Calculated properties

rhombohedral Li2BiNbO6 (space group R-3, No. 148), (11-20) facet, d_slab = 10.5 Å by DFT-PBE -> CBM depth below vacuum 6.22 eV
hexagonal HfZrN2 (space group P-6m2, No. 187) by DFT-PBEsol -> lattice constant a 3.144 Å, c 5.415 Å, density ρ 10.67 g cm⁻³, mean nearest-neighbour distance 2.258 Å, separation of the closest pair of atoms 2.252 Å
rhombohedral KGdO2 (space group R-3m, No. 166), (11-20) facet, d_slab = 5.2 Å by DFT-PBEsol -> largest atomic spin magnetic moment 6.764 Bohr magnetons
monoclinic NbWSe4 (space group Cm, No. 8), freestanding sheet, 3-layer-thick film by DFT (LDA) -> E_vac − EF 5.72 eV